compound	symmetry	system	theory	remark	highest optical phonon frequency at Γ [1/cm]
orthorhombic Sn<sub>5</sub>Ge<sub>2</sub>Si<sub>3</sub>	Imm2	-1.6% equibiaxial strain in (100)	PBEsol	without LO-TO splitting	407
orthorhombic Sb<sub>2</sub>Ga<sub>2</sub>PAs<sub>3</sub>	Pmm2	-	r2SCAN	without LO-TO splitting	297
tetragonal NbZrGe<sub>2</sub>Sb<sub>2</sub>	P4mm	-3% equibiaxial strain in (001)	HSE06	without LO-TO splitting	256
orthorhombic Mo<sub>6</sub>TaTi	Amm2	-	SevenNet-0 (machine-learned potential)	without LO-TO splitting	206
rhombohedral Sn<sub>2</sub>TiS<sub>3</sub>Se<sub>3</sub>	R3	-	r2SCAN+D3(BJ)	without LO-TO splitting	338
orthorhombic InAlN<sub>2</sub>	Pmn2<sub>1</sub>	-	PBEsol	without LO-TO splitting	721
hexagonal AuYO<sub>2</sub>	P6<sub>3</sub>/mmc	-	LDA+U	without LO-TO splitting	702
tetragonal AlNiRuNb	I-4m2	-	HSE06	without LO-TO splitting	342
LaGaSe2	P21/m	-	PBEsol	without LO-TO splitting	219
orthorhombic V<sub>2</sub>B<sub>3</sub>	Cmcm	-	PET-OMat-S (machine-learned potential)	without LO-TO splitting	909
cubic perovskite TaAgO<sub>3</sub>	-	-	PBEsol	without LO-TO splitting	554
orthorhombic InYS<sub>3</sub>	Cmc2<sub>1</sub>	-	HSE06+D3(BJ)	without LO-TO splitting	375
tetragonal MgC<sub>2</sub>	P4<sub>2</sub>/mnm	-	r2SCAN	without LO-TO splitting	1978
cubic CuPtScMg	F-43m	-	PET-OMAD-S (machine-learned potential)	without LO-TO splitting	286
hexagonal ZnIrLa	P-6m2	-	optB88-vdW	without LO-TO splitting	231
tetragonal AlGa<sub>2</sub>PAs<sub>2</sub>	I-4m2	+1.6% equibiaxial strain in (001)	r2SCAN	without LO-TO splitting	386